According to r2SCAN, SrZrO3 (space group R-3) has a computed E_gap of 5.37 eV.

At the LDA level, TaVAl2 (space group P4/mmm) shows a computed E_gap of 0.00 eV.